Computed values

| formula | case | functional | remark | closest I(ads)–Si(surf) contact [Å] |
|---|---|---|---|---|
| atomic I adsorbed on Ni-terminated δ-Ni2Si(100) (axes b < a < c) precovered with 13.4 Si per nm² | 1.05 nm² cell | rev-vdW-DF2 | the surface itself rearranges | 2.49 |